DFT results

- kesterite-type copper zinc tin sulphide: r²SCAN + spin-orbit coupling (remark: The undoped crystal's own electrons and holes change the coefficient by 10 μV/K or more up to 10¹⁸ per cm³ at 600 K and up to 10¹⁹ at 900 K, and the second set's often at heavier doping and lower temperature too. Those values, of which some even have their sign reversed, hang on the gap, and on giving electrons and holes the same relaxation time. r2SCAN usually makes a gap too narrow. HSE06 gives these bands a gap of 1.32 eV) intrinsic carrier concentration n$_{i}$ at room temperature 6.6e+14 per cm³, intrinsic carrier concentration n$_{i}$ at T = 600 K 2.5e+17 per cm³, intrinsic carrier concentration n$_{i}$ at T = 900 K 2.7e+18 per cm³
- NaSmTe$_{2}$ (No. 166): r²SCAN + spin-orbit coupling (remark: The undoped crystal's own electrons and holes change the coefficient by 10 μV/K or more up to 10¹⁸ per cm³ at 900 K, and the second set's often at heavier doping and lower temperature too. Those values hang on the gap, and on giving electrons and holes the same relaxation time. r2SCAN usually makes a gap too narrow. In the DFT code and without spin-orbit coupling, HSE06 gives these bands a gap of 1.72 eV) intrinsic carrier concentration n$_{i}$ at T = 600 K 1.4e+15 per cm³, intrinsic carrier concentration n$_{i}$ at T = 900 K 1e+17 per cm³
- PtGeSeS$_{2}$ (No. 12): HSE06 + spin-orbit coupling intrinsic carrier concentration n$_{i}$ at T = 900 K 1.1e+15 per cm³
- YCuSeS (P3m1): r²SCAN + spin-orbit coupling intrinsic carrier concentration n$_{i}$ at T = 900 K 3.5e+16 per cm³
- CrB-type strontium monosilicide (No. 63): r²SCAN + spin-orbit coupling (remark: The undoped crystal's own electrons and holes change the coefficient by 10 μV/K or more up to 10²¹ per cm³ at 300 K, up to 10²¹ at 600 K and up to 10²¹ at 900 K, and the second set's often at heavier doping and lower temperature too. Those values, of which some even have their sign reversed, hang on the overlap, and on giving electrons and holes the same relaxation time. r2SCAN can close a real gap) intrinsic carrier concentration n$_{i}$ at room temperature 8.4e+20 per cm³, intrinsic carrier concentration n$_{i}$ at T = 600 K 8.9e+20 per cm³, intrinsic carrier concentration n$_{i}$ at T = 900 K 9.9e+20 per cm³
- CuZn$_{2}$AlTe$_{4}$ (No. 121): r²SCAN + spin-orbit coupling intrinsic carrier concentration n$_{i}$ at T = 900 K 2.4e+15 per cm³
- BeZnGe$_{2}$As$_{4}$ (No. 82): r²SCAN + spin-orbit coupling (remark: The undoped crystal's own electrons and holes change the coefficient by 10 μV/K or more up to 10¹⁸ per cm³ at 900 K, and the second set's often at heavier doping and lower temperature too. Those values hang on the gap, and on giving electrons and holes the same relaxation time. r2SCAN usually makes a gap too narrow. HSE06 gives these bands a gap of 1.20 eV) intrinsic carrier concentration n$_{i}$ at T = 600 K 9.9e+15 per cm³, intrinsic carrier concentration n$_{i}$ at T = 900 K 3.4e+17 per cm³
- BaInAsO (No. 26): HSE06 + spin-orbit coupling intrinsic carrier concentration n$_{i}$ at T = 600 K 9.3e+14 per cm³, intrinsic carrier concentration n$_{i}$ at T = 900 K 5.9e+16 per cm³